* tetragonal AlPdTa (I4mm): hybrid DFT (HSE06) lowest zone-center optical phonon frequency (negative if imaginary) 120.5 cm⁻¹
* rhombohedral ordered In0.5Al0.5P0.5Sb0.5 (R3m), (0001) biaxial strain, ε = -2.4%: DFT (r2SCAN) lowest zone-center optical phonon frequency (negative if imaginary) 54.50 cm⁻¹, direction-averaged lattice contribution to the thermal conductivity at 300 K 13.87 W/mK, lattice contribution to the thermal conductivity normal to the c axis at 300 K 15.91 W/mK, lattice thermal conductivity parallel to c (300 K) 9.772 W/mK, average lattice thermal conductivity of the isotopically pure crystal at 300 K 13.91 W/mK
* trigonal CdClI (P3m1): rVV10 lowest zone-center optical phonon frequency (negative if imaginary) 76.92 cm⁻¹
* tetragonal HgAg2SiS4 (I-42m): DFT (PBEsol) lowest zone-center optical phonon frequency (negative if imaginary) 25.28 cm⁻¹